| formula | symmetry | case | method | remark | result |
|---|---|---|---|---|---|
| YSc2InN4 | I-4m2 | - | PET-MAD-S 1.6 (machine-learned potential) | - | volume 12.6 Å³ per atom |
| Hf4P2Se3SCl2 | - | sheet | GGA-PBE | doubtful | E$_{vac}$ − E$_{VBM}$ 5.27 eV |
| NbWTe₄ | P6̄m2, hexagonal | [11̄00] axis strained by +3.6%, remaining dimensions unchanged | rev-vdW-DF2 | - | nearest-neighbor distance averaged over all atoms 2.777 Å; minimum first-shell distance around Nb 2.799 Å; longest Nb–neighbour distance in the first coordination sphere 2.820 Å |
| tetragonal SnSiO$_{4}$ | I4$_{1}$md, #109 | -1.2% biaxial strain in the (001) plane | HSE06@PBE | - | calculated energy gap 4.50 eV |
| BaPbZr2O6 | Amm2 | +1.5% biaxial strain in the (001) plane | GGA-PBEsol | - | unit-cell edge length a 8.451 Å; lattice parameter b 5.976 Å; c-axis length 5.887 Å; density 6.958 g cm⁻³; nearest-neighbor distance averaged over all atoms 2.177 Å; minimum first-shell distance around Zr 2.051 Å |
| orthorhombic Sn$_{4}$Cu$_{3}$Au | Pmma, #51 | +1% biaxial strain in the (001) plane | r2SCAN meta-GGA | - | unit-cell edge length a 5.287 Å; lattice parameter b 4.217 Å; c-axis length 14.39 Å; density 8.928 g cm⁻³; nearest-neighbor distance averaged over all atoms 2.671 Å; minimum first-shell distance around Au 2.643 Å |
| CuAl2-type RhZr$_{2}$ | - | -1.5% biaxial strain in the (001) plane | PET-OMat-S (machine-learned potential) | without LO-TO splitting | highest-frequency Γ mode without LO–TO splitting 206 cm-1 |
| 3R-MoSe$_{2}$ | R3m, #160 | - | PET-OMat-S+D3(BJ) (machine-learned potential) | - | volume 19.7 Å³ per atom |
| Al3PAs2 | Imm2 | - | PET-MAD-S 1.6 (machine-learned potential) | - | Debye temperature (elastic) 423.3 K |
| trigonal SnHf$_{2}$O$_{6}$ | P$\bar{3}$m1, #164 | - | optB88-vdW | - | hole effective mass (harmonic mean over directions) 0.992 m_0 |
| monoclinic ZrSi$_{3}$O$_{8}$ | C2/m, #12 | - | GGA-PBEsol | - | calculated smallest direct gap 3.017 eV |
| monoclinic MoNbGe$_{2}$Si$_{2}$ | Pm, #6 | -1.5% biaxial strain in the (001) plane | GGA-PBE | - | volume 15.4 Å³ per atom |
| rhombohedral TaHfAl$_{4}$C$_{5}$ | R3m, #160 | - | MACE-MPA-0 (machine-learned potential) | - | C$_{44}$ 105.5 GPa |
| hexagonal GaFe$_{6}$Sb | P$\bar{6}$m2, #187 | spins ferromagnetic | DFT-LDA | doubtful: it includes the strain energy of another functional's geometry | heat of formation 0.04 eV/atom |
| orthorhombic Fe$_{6}$CoMn | Pmm2, #25 | - | GGA-PBE | - | volume 10.2 Å³ per atom |
| tetragonal VTiO$_{4}$ | I$\bar{4}$m2, #119 | at 4 GPa | LAK | - | magnetic moment 0.17 μB/atom |